According to DFT-r2SCAN, a Ga atom (neighbours O at 1.82, 1.84 and 1.85 Å; H at 1.64 Å; nearest metal Zn at 2.89 Å; 1.64 Å from the defect) at an O vacancy holding one H (charge +1; as H on metal; the missing O was bonded to 1 Ga and 3 Zn; nearest metals Ga at 1.7 Å, Zn at 2.0 Å, Zn at 2.3 Å, Zn at 2.4 Å and Zn at 3.4 Å) in amorphous Ga-Zn-O with Ga:Zn = 1:5 (remark: such values missed their lab check; a learned potential made the glass) has a ⁷¹Ga quadrupole coupling C_Q (eQV_zz/h) of 8.9 MHz and an EFG asymmetry parameter η of 0.61.